{"formula": "AlN(10-10), with one NH2 on each top Al and one H on each top N, after replacing 1.1 NH2 per nm² by F", "case": "reaction NH2(surface) + 1/2 F2(g) → F(surface) + 1/2 N2(g) + H2(g), A = 0.93 nm² per surface cell", "xc": "RPBE//r²SCAN+rVV10", "remark": "not checked against measurements", "integral reaction energy at this coverage, averaged from zero coverage [eV]": -3.44}
{"formula": "single adatom of Mo on Cu(100) with one quarter of its top-layer sites taken by Zr", "xc": "r²SCAN+rVV10", "remark": "this method missed its lab check on metal adatoms; the adatom is metastable, as it's lower once it enters or rearranges the surface; functionals disagree on its spin; the added element's arrangement is assumed", "adatom adsorption energy E_ads (gas-phase atom as zero, negative if bound) [eV]": -3.251}